DFT results

Mo(C2H5)Br3* → MoBr3* + C2H5* on Mo(110) / r²SCAN+rVV10//rev-vdW-DF2 (remark: the same calculation in rev-vdW-DF2 missed its lab check; a lower path, on which other bonds change too, may exist; no saddle was found on the path; a reactant or product has no intact minimum; further bonds break past the saddle) / energy of the proposed path's top above the adsorbed reactant: 0.49 eV